At the r2SCAN meta-GGA level, CuGaLa (Pnma) shows an average net Bader charge per La atom of 1.30 e, an average net Bader charge per Cu atom of -0.67 e and an average net Bader charge per Ga atom of -0.63 e.
At the r2SCAN meta-GGA level, YAg6In6 (Immm) shows an occupation n_4d per Y atom of 2.2, a DOS-weighted average of E − EF over occupied Y 4d states of -1.90 eV, an occupation n_4d per Ag atom of 9.8, a DOS-weighted average of E − EF over occupied Ag 4d states of -5.32 eV, an occupation n_5s per In atom of 1.2 and a DOS-weighted average of E − EF over occupied In 5s states of -5.71 eV.
At the HSE06 hybrid DFT level, La2P2Pt (P63/mmc) shows a calculated band gap in the presence of spin-orbit coupling of 0.00 eV.
According to r2SCAN+rVV10, Br3Li (R-3m) has a me* (∥ ab) of 2.5 m0 and a c-axis electron effective mass of 0.13 m0.